* LaRhSbO6 [P312]: hybrid DFT (HSE06) calculated direct band gap 1.79 eV